Computed values

[RPA@r2SCAN] orthorhombic Zr₅Tl (Amm2): formation energy = -0.02 eV/atom
[DFT-r2SCAN] monoclinic Ti₂SiMoC₄ (C2/m): average distance from the Si site to its 6 nearest neighbors = 2.061 Å
[DFT-HSE06] rhombohedral Na₃Ag₃As₂ (R3̄m), +2.4% uniaxial strain parallel to [11̄00]: calculated Eg^dir = 1.081 eV, E_strain = 1.031 meV/atom, uniaxial stress σ (positive in tension) = 0.583 GPa
[rev-vdW-DF2] TlHCl2 (P21/m): average electron effective mass = 0.58 m_e
[DFT-r2SCAN] rhombohedral BaGa₂GeO₆ (R3̄), R3̄-type order, 67% pairs of dissimilar atoms: volume = 13.9 Å³ per atom
[r2SCAN+D3(BJ)] Hf3SSe3Te2 (Cm), +1.6% biaxial strain in the (100) plane, other dimensions held: E_strain = 3.684 meV/atom, average in-plane stress (σxx + σyy)/2 (tensile > 0) = 1.423 GPa
[DFT (LDA)] LaPb2BiO6 (R-3): calculated Eg^dir = 1.552 eV
[PBEsol+D3(BJ)] trigonal Au₅In₂Sn₂ (P3̄m1): volume = 20.3 Å³ per atom
[DFT-HSE06] cubic NaBaTiBiO₆ (F4̄3m): calculated bandgap = 2.35 eV
[vdW-DF3-opt2] orthorhombic Hg₂STe (Pmc2₁): volume = 30.8 Å³ per atom
[PET-MAD-S 1.6+D3(BJ) (machine-learned potential)] Xe (Fm-3m): volume = 59.0 Å³ per atom
[DFT-PBEsol] monoclinic CsHAs₂MoO₉ (P2₁/c): G_Hill = 9.31 GPa, Hill Young's modulus EH = 23.47 GPa, isotropic Poisson ratio (VRH) = 0.261, longitudinal sound speed in the polycrystalline material = 2.786 km/s, S-wave velocity of the polycrystalline material = 1.584 km/s, θD^el = 204.9 K
[DFT-PBEsol] tetragonal Li₅HCl₄ (I4/mmm): elastic stiffness c13 = 19.76 GPa, elastic stiffness c33 = 56.15 GPa, elastic stiffness c44 = 25.17 GPa, isotropic Poisson ratio (VRH) = 0.217, longitudinal sound speed in the polycrystalline material = 5.792 km/s, S-wave velocity of the polycrystalline material = 3.482 km/s
[DFT-r2SCAN] rhombohedral Ti₂CoPtSi₂ (R3m), constrained to the Ti₂CoNiSi₂ lattice: bulk modulus = 229 GPa
[rVV10] YBrClI (P-1) (remark: doubtful): average electron effective mass = 1.21 m_e
[LDA+U] Sc2V2O7 (C2/m), spins ferromagnetic: magnetic moment = 0.18 μ_B/atom